## TlRb<sub>4</sub>F<sub>5</sub> in I4, V<sub>F</sub><sup>×</sup> (6-fold site), 40-atom supercell, elemental reference states
SevenNet-0+D3(BJ) (machine-learned potential) results
ΔE<sub>f</sub>: 4.1 eV

## Cu<sub>2</sub>AgNi in P4/mmm, Ni<sub>Cu</sub><sup>×</sup>, 32-atom supercell, elemental reference states
BLYP results
remark: doubtful: it includes the strain energy of another functional's geometry
ΔE<sub>f</sub>: 0.2 eV

## CoAsO<sub>4</sub> in Pnc2, V<sub>O</sub><sup>×</sup> (next to 1 As and 2 Co), 48-atom supercell, elemental reference states
DFT-r2SCAN results
ΔE<sub>f</sub>: 3.6 eV

## ZnBeTe<sub>2</sub> in P3m1, Zn<sub>Te</sub><sup>×</sup> (next to 1 Be and 3 Zn), 36-atom supercell, elemental reference states
DFT-r2SCAN results
ΔE<sub>f</sub>: 3.7 eV

## Sn<sub>8</sub>Cu<sub>7</sub>Au in P-3m1, V<sub>Cu</sub><sup>×</sup> (site 2 of 4), 48-atom supercell, elemental reference states
DFT-PBEsol results
ΔE<sub>f</sub>: 0.5 eV

## Cd<sub>10</sub>SSe<sub>5</sub>Te<sub>4</sub> in P1, V<sub>Se</sub><sup>×</sup> (site 5 of 5), 40-atom supercell, elemental reference states
optB88-vdW results
remark: doubtful: it includes the strain energy of another functional's geometry
ΔE<sub>f</sub>: 2.2 eV

## ordered ZnS<sub>0.5</sub>Se<sub>0.5</sub> in Cm, V<sub>Se</sub><sup>×</sup> (site 1 of 3), 36-atom supercell, elemental reference states
DFT-PBEsol results
ΔE<sub>f</sub>: 3.4 eV

## Al<sub>6</sub>Cu<sub>2</sub>CoRh in P3m1, Co<sub>Al</sub><sup>×</sup> (next to 6 Al, 4 Cu and 1 Rh), 30-atom supercell, elemental reference states
WC results
remark: doubtful: it includes the strain energy of another functional's geometry
ΔE<sub>f</sub>: 1.5 eV

## Sr2Zn4Ga3Ge in C222, neutral Zn-on-Ga antisite (5-fold site), 30-atom cell, from the pure elements
DFT-PBEsol results
ΔE<sub>f</sub>: 0.5 eV

## W<sub>2</sub>InCuO<sub>8</sub> in P2, W<sub>i</sub><sup>×</sup>, 24-atom supercell, elemental reference states
DFT (LDA) results
remark: doubtful: it includes the strain energy of another functional's geometry
ΔE<sub>f</sub>: 2.1 eV

## IrFeV<sub>6</sub> in Pm-3, Fe<sub>V</sub><sup>×</sup>, 32-atom supercell, elemental reference states
DFT-PBEsol results
ΔE<sub>f</sub>: 0.4 eV

## AuAgS<sub>2</sub> in C2/m, Ag<sub>i</sub><sup>×</sup>, 36-atom supercell, elemental reference states
BLYP results
remark: doubtful: it includes the strain energy of another functional's geometry
ΔE<sub>f</sub>: 1.0 eV

## ordered Sn<sub>0.2</sub>Si<sub>0.8</sub>C in Cm, Sn<sub>i</sub><sup>×</sup>, 30-atom supercell, elemental reference states
MACE-MPA-0 (machine-learned potential) results
ΔE<sub>f</sub>: 10.1 eV

## CdHgSSe in Pmn21, neutral Hg-on-Cd antisite, 32-atom cell, from the pure elements
r2SCAN+D3(BJ)-ATM results
remark: doubtful: it includes the strain energy of another functional's geometry
ΔE<sub>f</sub>: 1.1 eV

## Ta<sub>5</sub>HfC<sub>6</sub> in P-3m1, Hf<sub>Ta</sub><sup>×</sup> (site 2 of 3), 48-atom supercell, elemental reference states
DFT-HSE06 results
remark: doubtful: it includes the strain energy of another functional's geometry
ΔE<sub>f</sub>: -0.8 eV

## Cd<sub>6</sub>SSe<sub>4</sub>Te in Cm, V<sub>Cd</sub><sup>×</sup> (site 2 of 6), 36-atom supercell, elemental reference states
DFT-PBEsol results
ΔE<sub>f</sub>: 3.0 eV

## Rb4HCl2Br in P2/m, neutral Rb vacancy (next to 2 Br, 3 Cl and 1 H), 32-atom cell, from the pure elements
DFT-r2SCAN results
ΔE<sub>f</sub>: 3.7 eV

## WSTe in P-6m2, S<sub>W</sub><sup>×</sup> (next to 6 S), 24-atom supercell, elemental reference states
rVV10 results
ΔE<sub>f</sub>: 4.1 eV

## AlCa<sub>3</sub>Na<sub>3</sub>P<sub>4</sub> in P6<sub>3</sub>mc, P<sub>Al</sub><sup>×</sup>, 44-atom supercell, elemental reference states
DFT-PBEsol results
ΔE<sub>f</sub>: 2.2 eV

## In<sub>3</sub>RhIr<sub>2</sub>Mg<sub>3</sub> in P-62m, V<sub>In</sub><sup>×</sup>, 27-atom supercell, elemental reference states
r2SCAN+SOC results
remark: doubtful: it includes the strain energy of another functional's geometry
ΔE<sub>f</sub>: 2.0 eV

## tin monoarsenide (SnAs) in I4mm, V<sub>As</sub><sup>×</sup>, 32-atom cell, Sn-rich growth conditions
DFT-PBEsol results
ΔE<sub>f</sub>: 0.7 eV

## Co<sub>7</sub>Hf<sub>4</sub>Ge<sub>3</sub>Si<sub>3</sub> in R3m, V<sub>Hf</sub><sup>×</sup> (12-fold site), 34-atom supercell, elemental reference states
DFT-PBEsol results
ΔE<sub>f</sub>: 3.6 eV

## ZnNb<sub>3</sub> in Pm-3n, C<sub>i</sub><sup>×</sup>, 32-atom cell, Zn-rich growth conditions
DFT-HSE06 results
remark: doubtful: it includes the strain energy of another functional's geometry
ΔE<sub>f</sub>: 0.4 eV

## CeCr2CSi2 in P4/mmm, neutral Cr vacancy, 24-atom cell, from the pure elements
MACE-MPA-0 (machine-learned potential) results
ΔE<sub>f</sub>: 2.7 eV